KLaTiO<sub>4</sub> [P4/nmm], biaxial ε<sub>∥</sub> = +2%, (001) plane | PBEsol | strain energy: 5.488 meV/atom | average in-plane normal stress (+ tensile, − compressive): 3.249 GPa
CaMn4O8 [R-3m], -1% biaxial strain in the (0001) plane | SevenNet-0 (machine-learned potential) | strain energy: 1.859 meV/atom | average in-plane normal stress (+ tensile, − compressive): -2.188 GPa
Pt2Si [I4/mmm], +0.5% uniaxial strain along [001] | CHGNet 0.3.0 (machine-learned potential) (remark: doubtful) | strain energy: 0.082 meV/atom | σ<sub>uniaxial</sub> (tensile > 0): 0.352 GPa
BaPbZr<sub>2</sub>O<sub>6</sub> [Pmm2], biaxial ε<sub>∥</sub> = +1.5%, (001) plane | SevenNet-0 (machine-learned potential) | strain energy: 5.181 meV/atom | average in-plane normal stress (+ tensile, − compressive): 3.555 GPa
TiVO<sub>4</sub> [I-4m2], +3.6% [001] uniaxial strain, lateral dimensions fixed | PBE (remark: doubtful) | strain energy: 7.892 meV/atom
Pb<sub>2</sub>GaSbO<sub>6</sub> [P4/mmm], biaxial ε<sub>∥</sub> = -2%, (100) plane | PET-OMAD-S (machine-learned potential) | strain energy: 9.875 meV/atom | average in-plane normal stress (+ tensile, − compressive): -6.580 GPa
TiMoS<sub>2</sub>Se<sub>2</sub> [P3m1], +0.5% [11-20] uniaxial strain | LDA | strain energy: 0.236 meV/atom | σ<sub>uniaxial</sub> (tensile > 0): 0.770 GPa
GaAl2As3 [I-4m2], +1% biaxial strain in the (001) plane | GFN1-xTB (tight binding) | strain energy: 1.052 meV/atom | average in-plane normal stress (+ tensile, − compressive): 0.737 GPa
SnReS2Se2 [P3m1], -3% uniaxial strain along [11-20] | LDA (remark: doubtful: it includes the strain energy of another functional's geometry) | strain energy: 1.693 meV/atom
BaSrHfSnO<sub>6</sub> [Pmmm], +1.6% [010] uniaxial strain | r2SCAN | strain energy: 2.800 meV/atom | σ<sub>uniaxial</sub> (tensile > 0): 3.987 GPa
palladium selenite, 2D sheet, biaxially strained in plane by -1.5% | CHGNet 0.3.0 (machine-learned potential) | strain energy: 0.599 meV/atom | average in-plane stress (tensile positive): -0.254 N/m
NbVN<sub>2</sub> [Pmma], +1.5% (010) biaxial strain, out-of-plane dimension fixed | MACE-MPA-0 (machine-learned potential) | strain energy: 8.170 meV/atom | average in-plane normal stress (+ tensile, − compressive): 8.505 GPa
MgCdZnS<sub>3</sub> [P3m1], +2.4% (0001) biaxial strain, out-of-plane dimension fixed | PET-OMat-S+D3(BJ) (machine-learned potential) | strain energy: 10.92 meV/atom | average in-plane normal stress (+ tensile, − compressive): 3.106 GPa
MnFeGe<sub>2</sub> [P6/mmm], biaxial ε<sub>∥</sub> = +1%, (0001) plane | PET-OMat-S (machine-learned potential) | strain energy: 2.935 meV/atom | average in-plane normal stress (+ tensile, − compressive): 3.160 GPa
ScAlIn2N4 [P2/m], +2% biaxial strain in the (001) plane, other dimensions held | HSE06 (remark: doubtful: it includes the strain energy of another functional's geometry) | strain energy: 31.96 meV/atom
Ca<sub>2</sub>ZnO<sub>3</sub> [Immm], biaxial ε<sub>∥</sub> = +2.4%, (001) plane | PET-OMat-S (machine-learned potential) | strain energy: 10.60 meV/atom | average in-plane normal stress (+ tensile, − compressive): 5.382 GPa